Cd3ZnO4 (Pmn2_1), point defect Au_Zn, substituted fraction x = 1/4
functional: DFT-HSE06
remark: doubtful: it includes the strain energy of another functional's geometry
energy of substitution: 4.86 eV

RbAgH2Br4 (I222), (010) surface, t_film = 4.0 Å
functional: GW (G₀W₀@PBEsol)
computed band-gap energy: 6.52 eV